First-principles data

Within LDA on r2SCAN+rVV10 geometries, a free-standing (110) film of 2 cation layers cut from tetragonal (P42/nmc) ZrO2 (indexed on a 3.6 × 3.6 × 5.2 Å cell, bare, held to its symmetry) (remark: not checked against measurements; keeps its phase only while its symmetry is held) is found to have an E_surf (mean of both faces) of 2.83 J/m^2, a ΔE vs. bulk monoclinic (P21/c) of 2394.4 meV per cation and a vacuum-level difference ΔE_vac between the two sides (absolute value) of 0.00 eV.
a free-standing Hf₀.₅Zr₀.₅O₂ slab (parent phase: tetragonal P42/nmc, orientation: (110), cation layers: 6) (indices in the a, b, c = 3.6, 3.6, 5.2 Å setting, Hf/Zr alternating plane by plane, after adsorption of 1 HCl per side per 26 Å² cell) was studied in LDA on r2SCAN+rVV10 geometries (remark: not checked against measurements; it may have no barrier to the lower form; only metastable), where its E_surf (mean of both faces, relative to the crystal and free HCl at 0 K) equals 0.78 J/m^2, its relative energy ΔE taking the bulk m-phase (P21/c) and isolated HCl at 0 K as zero equals 297.4 meV per cation and its E_ads per HCl on the clean slab (negative if exothermic) equals -2.306 eV.
Within one-shot HSE06 on r2SCAN+rVV10 orbitals and geometries, a free-standing (011) film of 8 cation layers cut from monoclinic (P21/c) HfO2 (with 2 × (O replaced by 2 F) on each face per 37 Å² cell) (remark: not checked against measurements) is found to have an E_surf (mean of both faces, relative to the crystal and free HF and H2O at 0 K) of -0.48 J/m^2, an energy with respect to the bulk monoclinic (P21/c) phase and isolated HF and H₂O molecules at 0 K of -140.2 meV per cation, a reaction energy relative to the bare film per O replaced by 2 F, consuming HF and releasing H₂O (negative if favorable) of -2.439 eV and a change in ionization potential relative to the bare film (from the bulk VBM, averaged over both surfaces) of 3.39 eV.